RbMg4Sb3 [P4/mmm], neutral Cu interstitial defect, 32-atom cell, from the pure elements
functional: DFT-HSE06
remark: doubtful: it includes the strain energy of another functional's geometry
E_f: 1.4 eV

Cr2TiNbN4 [P1], N-site C (site 5 of 8), 1 in 16
functional: DFT-PBEsol
a: 2.985 Å
b-axis lattice constant: 5.130 Å
c lattice constant: 9.778 Å
mean distance between the dopant and its 6 nearest neighbours: 2.094 Å
atomic volume change ΔΩ/Ω0: 0.107 %

HfSTe [P3m1], sheet, 1 layer
functional: r2SCAN+D3(BJ)
average distance from each atom to its closest neighbor: 2.658 Å
thickness excluding van der Waals radii: 3.154 Å
a: 3.806 Å

Pd2TeSe6 [P-31m], (11-20) facet, 6.7 Å film
functional: DFT-HSE06
remark: doubtful: it includes the strain energy of another functional's geometry
E_surf: -0.1 J m-2